Compound	Case	Theory	Remark	Log10 of the rate constant of crossing the barrier in s⁻¹ (from the adsorbed state, 25 °C)	Log10 of the rate constant of crossing the barrier in s⁻¹ (from the adsorbed state, 250 °C)	Log10 of the rate constant of crossing the barrier in s⁻¹ (from the adsorbed state, 600 °C)
α-cristobalite SiO2(101) with 4.9 NH2 per nm²	etch step (*O)3Si(NH2) + HF(g) + H2O(g) → (*O)3SiF + H2O(g) + NH3(g) (HF replacing NH2, with H2O as the proton's relay), 1.63 nm² cell	transition-state theory on HSE06-D3(BJ)//r2SCAN+rVV10 with a ωB97M-V cluster correction	r2SCAN+rVV10 missed its lab check on barriers; the surface is metastable, as it has a lower form	-2.2	3.9	7.0